Within r²SCAN, Ta4Cr2C3 [P3m1] is found to have a DOS near EF (about ±0.4 eV) of 0.408 states/eV per atom.

Cl substituting for Se (next to 1 Ag and 3 Pt) in Pt2AgSe4 [P2/m] (1 in 16) was studied in HSE06 (remark: doubtful: it includes the strain energy of another functional's geometry), where its energy of substitution equals 0.94 eV.

A neutral Bi-site vacancy (site 1 of 2) in CsRbCa2Bi2 [P4mm] (cell size N_atoms = 24) was studied in HSE06, where its computed max. energy gap near EF equals 0.657 eV, its computed HOMO-LUMO gap equals 0.000 eV, its total spin magnetic moment of the cell equals 1 μB and its maximum spin magnetic moment on a single atom equals 0.042 μB.

A neutral H interstitial defect in Pt8Cu [I4/mmm] (Pt-rich limit, 27-atom supercell) was studied in PET-MAD-S 1.6 (machine-learned potential), where its energy of formation equals 0.56 eV.

Within r²SCAN, a Pb-for-Na substitution in NaLiS [P4/nmm] (x_Pb = 25%) is found to have a total spin magnetic moment of the cell of 1 μB and a maximum spin magnetic moment on a single atom of 0.344 μB.

Within AM05, ordered Mg0.75Zn0.25Se [I-42m] is found to have an average electron effective mass of 0.17 mₑ.

Within optB88-vdW, a neutral O interstitial in SrScPt2Zn [I-4m2] (25-atom cell, from the pure elements) (remark: doubtful: it includes the strain energy of another functional's geometry) is found to have an energy of formation of -3.44 eV.

Within HSE06, the (110) surface of Ni5CuAl4 [P4/mmm] (6.1 Å film) is found to have a computed electronic band gap of 0.00 eV.

Within SevenNet-0 (machine-learned potential), SnGeC4Si2 [I-4] is found to have a V/N of 12.3 Å3/atom.

Within r²SCAN, a neutral He interstitial defect in Rb2Mg3GeP4 [C222] (cell size N_atoms = 30) is found to have a greatest distance moved by any host atom of 0.274 Å.

N substituting for O (site 1 of 2) in Ba2Ir3O9 [I23] (1 in 18) was studied in optPBE-vdW (remark: doubtful: it includes the strain energy of another functional's geometry), where its energy of substitution equals 3.02 eV.

LaPd3Ge [Imma] was studied in r²SCAN, where its V/N equals 20.1 Å3/atom.

Within GGA-PBEsol, Ba2AgO3 [Immm] is found to have a DOS near EF (about ±0.4 eV) of 0.114 states/eV per atom.

the Zr2Pt2GaBi (110) surface [I-42d] (8.9 Å thick) was studied in r²SCAN, where its surface energy γ equals 1.67 J/m^2.

Within LDA, a neutral Te vacancy (3-fold site) in a sheet of Te2Se (48-atom cell) (remark: doubtful: the cells may differ in a second way, such as a distortion that only some of them made, so their differences needn't come from the stated change) is found to have an ionization energy of 5.79 eV.

Rb5H3Cl2 [C2/m] was studied in HSE06, where its cell length a equals 15.52 Å, its lattice parameter b equals 4.424 Å, its c equals 11.19 Å, its density ρ equals 2.655 g/cm3, its ⟨dNN⟩ equals 2.968 Å and its lattice parameter β (conventional cell) equals 125.3 deg.

A neutral Pt-on-Ta antisite defect in TaRuPtPd [Pmmm] (32-atom host supercell, chemical potentials taken from the elemental phases) was studied in HSE06 (remark: doubtful: it includes the strain energy of another functional's geometry), where its energy of formation equals 3.31 eV.

Within r²SCAN, RhCu3Al6 [P3m1] is found to have a DOS near EF (about ±0.4 eV) of 0.177 states/eV per atom.

Within HSE06, a Ga-for-Si substitution (site 4 of 4) in Sn4Si4CGe7 [P1] (substitution level 1/8) is found to have an energy of substitution of 0.03 eV.

Within mBEEF, the (11-20) surface of SrCoNi2 [R-3m] (6.0 Å film) (remark: doubtful: it includes the strain energy of another functional's geometry) is found to have a surface energy γ of 1.25 J/m^2.

Fe substituting for Si in Bi2Si3O9 [P63/m] (1 in 6) was studied in HSEsol, where its computed max. energy gap near EF equals 1.825 eV, its computed HOMO-LUMO gap equals 1.504 eV, its total spin magnetic moment of the cell equals 4 μB and its maximum spin magnetic moment on a single atom equals 3.427 μB.

Within r²SCAN, a W-for-Ti substitution in L12 TiPd3 (substitution level 1/8) is found to have a DOS near EF (about ±0.4 eV) of 0.986 states/eV per atom.

A neutral Sb-on-As antisite defect in Al6P3AsSb2 [P3m1] (cell size N_atoms = 48) was studied in B1WC, where its computed max. energy gap near EF equals 0.966 eV and its computed HOMO-LUMO gap equals 0.966 eV.

A C-for-N substitution in RhCo3N [Pm-3m] (substitution level 1/8) was studied in r²SCAN, where its energy of substitution equals 0.72 eV.